Simulation summary

[r2SCAN meta-GGA] TiAl3-type TaNi3, ε_biax = -2.4% in the (100) plane: calculated band-gap energy = 0.00 eV
[GGA-PBEsol] B1 hafnium carbide, ε_biax = +2% in the (111) plane: average volume per atom = 12.6 Å^3/atom
[HSE06 hybrid DFT] Cs2RbRhF6 (space group R-3), +2.25% shear strain between [11-20] and [0001]: calculated lowest direct band-gap energy E_dir = 4.716 eV
[r2SCAN+D3(BJ)+SOC] tetragonal Zr3RuPt2 (space group P4/mmm): electronic DOS in a window of about ±0.4 eV centered on the Fermi energy = 0.695 states/eV per atom
[DFT-LDA] triclinic BaAlGaSiSe6 (space group P1): mixing energy relative to BaGa2SiSe6 and BaAl2SiSe6 in the P1 structure = 1.367 meV per atom
[PET-OMat-S (machine-learned potential)] ScInS3 (space group R3c): average volume per atom = 22.2 Å^3/atom
[r2SCAN meta-GGA] hexagonal Zn4S3O (space group P63mc): mass per unit volume = 4.469 g/cm^3, average nearest-neighbor distance ⟨dNN⟩ = 2.119 angstrom, lattice constant a = 7.320 angstrom, c-axis length = 5.985 angstrom, average nearest-neighbor distance around O (CN = 4) = 2.011 angstrom, average nearest-neighbor distance around S (CN = 4) = 2.328 angstrom
[MVS] gupeiite (triiron silicide), uniaxial strain ε = -1.6% along [001]: electronic DOS in a window of about ±0.2 eV centered on the Fermi energy = 0.742 states/eV per atom, Fermi velocity averaged over the Fermi surface = 3.988 10⁵ m/s, spin polarisation of the electronic states near the Fermi level = -52.99 %, largest single-site spin moment (m_max) = 2.717 μ_B; vs measured: unstrained Fe3Si (DO3, Fm-3m): ordered moment = 2.3 μB (for Fe, B site, neutron diffraction)
[r2SCAN meta-GGA] ZnSiSbAs (space group I212121): me* = 0.09 m_0
[HSE06+D3] trigonal InGa3Te3Se (space group P3m1), ε_biax = +1.5% in the (0001) plane: lowest optical phonon frequency at Γ (imaginary shown as negative) = 11.12 1/cm
[HSEsol+SOC] trigonal AuAg2Sn (space group P3m1): electronic DOS in a window of about ±0.2 eV centered on the Fermi energy = 0.301 states/eV per atom, Fermi velocity averaged over the Fermi surface = 10.25 10⁵ m/s
[r2SCAN meta-GGA] tetragonal CeOsSi3 (space group I4mm): lowest optical phonon frequency at Γ (imaginary shown as negative) = 108.5 1/cm
[r2SCAN meta-GGA] monoclinic LuWO4 (space group P2/c), at p = 15 GPa: distance from oxygen to the furthest atom in its first coordination sphere = 2.396 angstrom, (V − V0)/V0 = -7.381 %
[GGA-PBEsol] tetragonal Cr3MnIn2 (space group P4mm) (remark: doubtful): average volume per atom = 14.6 Å^3/atom
[r2SCAN meta-GGA] trigonal Ba3Au2Zn2As4 (space group P-3m1) (remark: doubtful: differences from other cells or methods may come from unequal k-meshes, smearings or other settings; without LO-TO splitting): ω_max(Γ) = 200 1/cm
[HSE06 hybrid DFT] tetragonal BeCd4Te5 (space group I-4), at p = 2 GPa: calculated lowest direct band-gap energy E_dir = 2.079 eV
[GGA-PBEsol] rhombohedral Sb2ScAlO6 (space group R3m), +1.5% shear deformation between [1-100] and [0001]: static dielectric constant = 15.4
[HSE06 hybrid DFT] tetragonal LaNiSb2 (space group P4/nmm), ε_biax = -0.5% in the (110) plane: average volume per atom = 24.2 Å^3/atom
[HSE06 hybrid DFT] anti-Ruddlesden-Popper Ca4Sb2O (space group I4/mmm): calculated band-gap energy = 1.59 eV
[evGW@r2SCAN] monoclinic Sr5MgSeS5 (space group Cm): calculated band-gap energy = 4.33 eV
[HSE12s] Si5C (space group Imm2), at 1.5 GPa: average volume per atom = 16.0 Å^3/atom
[HSE06 hybrid DFT] orthorhombic Hf2V2CN2 (space group Imm2), in the unit cell of Hf2Nb2CN2: electronic DOS in a window of about ±0.2 eV centered on the Fermi energy = 0.247 states/eV per atom
[r2SCAN meta-GGA] Cd2Zn3STe4 (space group R3m): orientationally averaged effective hole mass (harmonic average) = 0.254 m_0
[r2SCAN+D3(BJ)] rhombohedral SrBi2SnO6 (space group R3), at p = 4 GPa: lowest optical phonon frequency at Γ (imaginary shown as negative) = 84.68 1/cm, orientationally averaged electronic relative permittivity εr,∞ = 5.239, directionally averaged long-wavelength refractive index = 2.289, linear birefringence (e-ray index minus o-ray index) = -0.090